Computed values

TaTiSi in I4/mmm, #139 by rev-vdW-DF2 → density of states within about 0.2 eV of the Fermi level 0.607 states/eV per atom
V₂Nb₄C₃ in P-3m1, #164 by GGA-PBEsol (remark: doubtful) → density of states within about 0.2 eV of the Fermi level 0.533 states/eV per atom
Nb2Mn3Sn in R-3m, on the lattice of Nb2Mn3Ge by r2SCAN+rVV10 → density of states within about 0.2 eV of the Fermi level 0.828 states/eV per atom, spin polarisation near the Fermi level -3.59 %, largest spin moment on one atom 1.963 μB
Ti2Ru3Ni in R-3m by optB88-vdW → density of states within about 0.2 eV of the Fermi level 1.225 states/eV per atom
α-Sn in Fd-3m, #227, +4.5% biaxial strain in the (001) plane by r2SCAN+D3(BJ) → density of states within about 0.2 eV of the Fermi level 0.065 states/eV per atom, energy relative to the unstrained cell 27.06 meV/atom, mean in-plane stress, positive in tension 2.622 GPa
Hf₂VN₃ in Immm, #71 by BEEF-vdW → density of states within about 0.2 eV of the Fermi level 0.392 states/eV per atom, spin polarisation near the Fermi level 22.13 %, largest spin moment on one atom 1.719 μB
TaMoVCrC₂ in P4mm, #99, +2% uniaxial strain along [110], other dimensions held by HSE → density of states within about 0.2 eV of the Fermi level 0.429 states/eV per atom, energy relative to the unstrained cell 8.721 meV/atom, uniaxial stress, positive in tension 11.75 GPa
Ag₂TlGaO₄ in P-3m1, #164 by WC → density of states within about 0.2 eV of the Fermi level 0.213 states/eV per atom
Al₈Ga in I4/mmm, #139 by OFR2 → density of states within about 0.2 eV of the Fermi level 0.406 states/eV per atom
V2In in I4/mmm, -2% biaxial strain in the (001) plane by r²SCAN → density of states within about 0.2 eV of the Fermi level 0.605 states/eV per atom, mean Fermi velocity 3.975 10⁵ m/s, energy relative to the unstrained cell 11.71 meV/atom, mean in-plane stress, positive in tension -6.010 GPa
V₄FeW₃ in Im-3m, #229, +3.6% shear strain between [110] and [001] by AM05 → density of states within about 0.2 eV of the Fermi level 0.542 states/eV per atom, energy relative to the unstrained cell 4.458 meV/atom, shear stress 3.161 GPa
Fe₃PtPd₂ in Cmmm, #65 by GGA-PBEsol → density of states within about 0.2 eV of the Fermi level 0.645 states/eV per atom, spin polarisation near the Fermi level -46.79 %, shear modulus (Hill average) 95.04 GPa, Young's modulus (Hill average) 247.2 GPa, largest spin moment on one atom 2.943 μB, Poisson's ratio (Hill average) 0.300
TaAu₅ in C2/m, #12, at 9 GPa by HISS+SOC → density of states within about 0.2 eV of the Fermi level 0.284 states/eV per atom
Y₂Sc₆C in Fm-3m, #225 by HSE → density of states within about 0.2 eV of the Fermi level 1.157 states/eV per atom
BaLaZn2Si2 in P-3m1 by r2SCAN+D3(BJ)-ATM+SOC → density of states within about 0.2 eV of the Fermi level 0.527 states/eV per atom
CoCuAl₂ in Imm2, #44 by GAM (remark: doubtful: it relaxed to a cell whose proportions differ from the given one's by over 8%) → density of states within about 0.2 eV of the Fermi level 0.435 states/eV per atom, mean Fermi velocity 3.690 10⁵ m/s, Drude plasma energy (mean over directions) 4.153 eV, resistivity times mean free path, ρλ (mean over directions) 13.84 10⁻¹⁶ Ω m²
NbWPt₂ in Pmmm, #47 by r²SCAN → density of states within about 0.2 eV of the Fermi level 0.703 states/eV per atom, mean Fermi velocity 4.103 10⁵ m/s, Drude plasma energy (mean over directions) 5.859 eV, resistivity times mean free path, ρλ (mean over directions) 8.483 10⁻¹⁶ Ω m²
BaPtZn in P6₃/mmc, #194, +1% uniaxial strain along [11-20] by GGA-PBEsol → density of states within about 0.2 eV of the Fermi level 0.458 states/eV per atom, energy relative to the unstrained cell 0.305 meV/atom, uniaxial stress, positive in tension 0.433 GPa
BaCuSn₃ in I4mm, #107, +1% biaxial strain in the (100) plane, other dimensions held by r²SCAN → density of states within about 0.2 eV of the Fermi level 0.247 states/eV per atom, energy relative to the unstrained cell 1.914 meV/atom, mean in-plane stress, positive in tension 1.091 GPa
Au2AgZn in P4/mmm, at 4 GPa by GGA-PBEsol → density of states within about 0.2 eV of the Fermi level 0.267 states/eV per atom, mean Fermi velocity 11.90 10⁵ m/s
TiIrAgCu in F-43m, #216 by rMS-RPBEl → density of states within about 0.2 eV of the Fermi level 0.606 states/eV per atom, mean Fermi velocity 4.361 10⁵ m/s
Ta₂N in P6₃/mmc, #194, on the lattice of Re2N by LDA → density of states within about 0.2 eV of the Fermi level 0.427 states/eV per atom
Ir₂PtNi in I-4m2, #119, +1.5% biaxial strain in the (001) plane, other dimensions held by TPSS → density of states within about 0.2 eV of the Fermi level 1.240 states/eV per atom, mean Fermi velocity 3.228 10⁵ m/s
Re₂CoZn in P4mm, #99, on the lattice of Mn2CoZn by LDA → density of states within about 0.2 eV of the Fermi level 0.888 states/eV per atom, mean Fermi velocity 2.502 10⁵ m/s